crystal, space group, system, theory, result
molybdenum ruthenium rhodium silicide MoRuRhSi, "I4/mmm, tetragonal", -, r2SCAN+SOC, formation energy -0.46 eV/atom
beryllium mercury zinc selenide Be₂HgZnSe₄, "Cm, monoclinic", applied [100]–[010] shear of +3.6%, r2SCAN meta-GGA, mean distance to the nearest neighbour 2.309 Å; shortest distance from Se to its first shell of neighbours 2.193 Å; longest distance from Se to its first shell of neighbours 2.621 Å
Pt₂WS₂Se₄, "P3m1, trigonal", -, vdW-DF-cx, formation energy -0.40 eV/atom
CdK₂Br₂Cl₂, "C2/m, monoclinic", (001) in-plane biaxial strain of -0.75%, PET-OMAD-S (machine-learned potential), lowest optical phonon at the zone centre (negative if imaginary) 50.97 cm⁻¹